Calculated properties

[DFT (PBEsol)] Ru lattice diffusion in bcc Mo (remark: the same calculation in r2SCAN missed its lab check): energy of the substitutional Ru above the most stable state of Ru there = 0.00 eV, energy of the pair of substitutional Ru and a vacancy on Mo sites above the most stable state of Ru there = 2.62 eV